Calculated properties

Crystal, Space group, Case, Method, Calculated E_g [eV], experiment
alpha-quartz silica, P3_221, -, HSE06@PBE, 7.87, "band gap 9.0 eV (quartz, approximate)"
TiAl2, -, "(010)-oriented slab, about 12 Å thick, with Co for the outermost Al", DFT (PBEsol), 0.00, -
Zr2N2ClBr, R3m, "sheet, 2 layers", HSE06 hybrid DFT, 2.48, -
IrCoSi2(001) surface, P2_1, 18.5 Å film, HSEsol, 0.00, -
Pd2Co3NiO6(100) surface, C2/m, 21.4 Å film, DFT (PBE), 0.00, -
PbAl2HfO6, P-3m1, -, DFT-LDA, 1.02, -
LiAgF2(110) surface, I-42d, 7.3 Å film, HSE06@PBE, 3.79, -
GaBAs2(11-20) surface, R3m, 3.7 Å film, HSE06@PBE, 2.06, -